Calculated properties

Q: What does PBEsol give for a (100) surface slab of MgNi2Si2 (thickness t ≈ 11 Å (ordered-cell indices), In substitution at the outermost Mg sites)?
A: The mean distance to the nearest neighbour is 2.374 Å, the height between the outermost atoms is 10.27 Å and the distance from a replaced site to the nearest atom of the rest of the film is 3.149 Å.

Q: What does LDA give for a neutral native Cr interstitial in MoCrC (P3m1) (pure-element reservoirs, 27-atom supercell) (remark: doubtful: it includes the strain energy of another functional's geometry)?
A: The formation energy is 3.75 eV.